Computed values

Formula  Symmetry  Case  Theory  Remark  Result
Ta2MnVPt4  Cmmm  -  DFT (PBEsol)  -  compression modulus 260 GPa
MgAgCl3  R-3  +1.5% (0001) biaxial strain  r2SCAN meta-GGA  -  a-axis lattice constant 6.620 Å; cell length c 17.83 Å; D_calc 3.511 g/cm^3; nearest-neighbor distance averaged over all atoms 2.538 Å; shortest Cl nearest-neighbour distance 2.516 Å; longest Cl bond length in the first coordination shell 2.627 Å
YAg5Sb  P4/mmm  -  v2-sregTM  -  calculated band gap Eg 0.00 eV
Ac2NTeI  C2/m  -  HSE06 hybrid DFT  -  calculated band gap Eg 1.49 eV
TaMoPt6  P-6m2  -  SCAN  doubtful: it includes the strain energy of another functional's geometry  enthalpy of formation -0.57 eV/atom
MgTl2SiSe4  I-42m  -1% biaxial strain in the (001) plane  TASK  -  calculated Eg (direct) 1.847 eV
Hf2ZrRuN4  P4mm  -  DFT (PBEsol)  -  density of states within about 0.2 eV of the Fermi energy 0.388 states/eV per atom
CsAlC2O6  R-3  -  r2SCAN meta-GGA  -  enthalpy of formation -2.11 eV/atom